Computed values

crystal; space group; functional; max abs(m) in Cr atomic spheres [μB]
CsCrGe2Cl8; P-3; hybrid DFT (HSE06); 2.75